First-principles data

formula	space group	method	result
Be5SeS4	I-4m2	DD-RSH-CAM with spin-orbit coupling	computed band gap 4.26 eV
GaSbTe	Pnma, #62	rev-vdW-DF2	V/N 30.9 A^3/atom
Na2GdYSe4	R-3m	HSE	computed minimum direct energy gap 2.71 eV
Ba$_4$LuYGa$_2$O$_{10}$	P$\bar{1}$, #2	r²SCAN	magnetic moment per atom 0.00 μB/atom
Rh$_2$MoO$_6$	P4$_2$/mnm, #136	HSE	ΔE$_f$ -1.32 eV atom⁻¹
Be$_3$PoTe$_2$	Imm2, #44	HSE	computed band gap 2.40 eV
Ba3GaN3	P21/c	HSEsol	V/N 19.2 A^3/atom
LiNb$_3$O$_5$F$_6$	C2/c, #15	r2SCANh	V/N 13.7 A^3/atom